Calculated properties

r2SCAN run on m-ZrO₂, Si_Zr-Ta_Zr associate, charge -1 (remark: such values missed their lab check) finished: initial-state chemical shift of the oxygen 1s binding energy for one atom 3.1 Å from the centre of the defect, referenced to the perfect lattice = -0.69 eV, initial-state chemical shift of the oxygen 1s binding energy for one atom 3.2 Å from the centre of the defect, referenced to the perfect lattice = 0.12 eV, initial-state chemical shift of the oxygen 1s binding energy for one atom 3.3 Å from the centre of the defect, referenced to the perfect lattice = -0.70 eV, initial-state chemical shift of the oxygen 1s binding energy for one atom 3.4 Å from the centre of the defect, referenced to the perfect lattice = -0.03 eV, initial-state chemical shift of the oxygen 1s binding energy for one atom 3.5 Å from the centre of the defect, referenced to the perfect lattice = -0.03 eV, initial-state chemical shift of the oxygen 1s binding energy for one atom 3.7 Å from the centre of the defect, referenced to the perfect lattice = 0.04 eV
r2SCAN run on monoclinic HfO₂, Nb_Hf-Hᵢ associate, charge 0 (remark: such values missed their lab check) finished: mean initial-state O 1s binding energy shift of 2 atoms at 3.0 Å from the defect centre, relative to the pristine crystal = -0.01 eV, initial-state chemical shift of the oxygen 1s binding energy for one atom 3.5 Å from the centre of the defect, referenced to the perfect lattice = 0.00 eV, initial-state chemical shift of the oxygen 1s binding energy for one atom 4.3 Å from the centre of the defect, referenced to the perfect lattice = 0.10 eV
r2SCAN run on hexagonal La₂O₃ (P3̄m1), Al_La-V_O associate, charge +2, on the O site with 6 La at 2.73 Å and the O site with 4 La at 2.37 to 2.45 Å (remark: such values missed their lab check) finished: initial-state chemical shift of the oxygen 1s binding energy for one atom 4.8 Å from the centre of the defect, referenced to the perfect lattice = 0.43 eV, initial-state chemical shift of the oxygen 1s binding energy for one atom 5.0 Å from the centre of the defect, referenced to the perfect lattice = 0.26 eV, initial-state chemical shift of the oxygen 1s binding energy for one atom 5.2 Å from the centre of the defect, referenced to the perfect lattice = 0.40 eV